Simulation summary

amorphous InGaZnO4 cooled from the melt at 270 K/ps, O atom (bonded to 1 In, 1 Ga and 1 Zn; 3.53 Å from the defect) at interstitial H (charge -1; as H on metal; nearest metals In at 1.9 Å, In at 1.9 Å, Zn at 2.9 Å, Ga at 3.1 Å and Zn at 3.7 Å)
functional: LAK on r2SCAN geometries
remark: such values missed their lab check; a learned potential made the glass; usually not the lowest form at this charge
NQCC C_Q for ¹⁷O: 5.01 MHz

a-InGaZnO (In:Ga:Zn = 4:2:3), O atom (bonded to 1 In and 2 Zn; 3.48 Å from the defect) at an O vacancy holding two H (charge +2; as one H on metal and a hydroxyl; the missing O was bonded to 3 In; nearest metals In at 2.0 Å, In at 2.2 Å, In at 2.2 Å, Ga at 3.0 Å and Zn at 3.1 Å)
functional: HSE06 on r2SCAN geometries
remark: such values missed their lab check; a learned potential made the glass
NQCC C_Q for ¹⁷O: 4.65 MHz